Q: What does r2SCAN give for lizardite-1T (Mg₃Si₂O₅(OH)₄)?
A: The magnetic moment is 0.00 μB per atom.

Q: What does r2SCAN give for WMoO6 [Pnma]?
A: The magnetic moment is 0.00 μB per atom.

Task: estimate the r2SCAN+U ΔSCF result for tetragonal SrHBr [P4/nmm, #129].
Answer: Stokes shift of Eu²⁺ 0.61 eV

Q: What does r2SCAN give for cubic BaRhIn₃ [Pm3̄m, #221]?
A: The volume is 27.7 Å³ per atom.

Task: estimate the r2SCAN result for orthorhombic La₂CuGaSi [Imm2, #44].
Answer: density 6.44 g/cm³, energy above competing phases 161 meV/atom, cohesive energy 4.37 eV/atom and states at Fermi level 0.68 per eV per atom

Q: What does r2SCAN+rVV10 give for trigonal LiMgCl₃ [P3̄1m, #162]?
A: The magnetic moment is 0.00 μB per atom.

Task: estimate the r2SCAN result for Pd2ZrAl [R-3m].
Answer: formation energy -0.83 eV per atom

Q: What does r2SCAN give for LiAlGeO4 [Imma]?
A: The calculated least direct gap is 3.46 eV.

Task: estimate the VASP (PBE+U) result for the Hg–O pair in GaN.
Answer: barrier to hole capture 0.0257 eV and log10 of the hole capture coefficient -6.71 cm³/s

Q: What does r2SCAN give for rhombohedral NaTa(BO₃)₂ [R3̄, #148]?
A: The volume is 10.9 Å³ per atom.

Q: What does PBE give for the (100) facet of monoclinic Rb₃Cu₈S₆ [C2/m, #12]?
A: The surface energy is 0.19 J/m².

Task: estimate the r2SCAN+rVV10 result for orthorhombic BaCdO₂ [Pnma, #62].
Answer: density 7.02 g/cm³, energy above competing phases -21 meV/atom and cohesive energy 4.43 eV/atom

Q: What does HSE06+D3 give for tetragonal InOCl [P4/nmm, #129]?
A: The calculated least direct gap is 2.20 eV, the density is 6.07 g/cm³ and the energy above competing phases is 172 meV/atom.
Experiment gives InOCl (Pmmn) a density of 4.64 g/cm³.

Task: estimate the r2SCAN+rVV10 result for the (001) surface of ThPt3Hg [I4/mmm].
Answer: work function 4.52 eV

Task: estimate the DFT code (r2SCAN) result for Si, doped with 10^16.1 cm⁻³ B and 10^20 cm⁻³ Sn, grown at 610 °C with 10^0 bar of hydrogen.
Answer: log10 of the holes per cm³ 16.10, acceptor level 0.0274 eV and supersaturation 0.228 eV

Q: What does r2SCAN give for tetragonal ThPt₂ [I4/mmm, #139]?
A: The volume is 21.1 Å³ per atom.